Calculations on the band of the rock of CH3 bonded to Si (mixed with the antisymmetric Si-C stretch of CH3 bonded to Si; the 2nd highest in wavenumber of 3 such; 2 modes per cell) at the reacting site before the step O-SiMe3* + MgCp2 → O-Mg(C5H5)* + Si(C5H5)Me3 (earlier: SiMe3(NMe2) binds at O-H and loses NMe2 as HNMe2) on α-cristobalite SiO2(101) with a single-silanol density of 4.9 nm⁻² (cell covering 1.6 square nanometres) with rev-vdW-DF2 (remark: not checked against measurements) yield a surface-normal component of the infrared intensity per cell of 0.2 km/mol.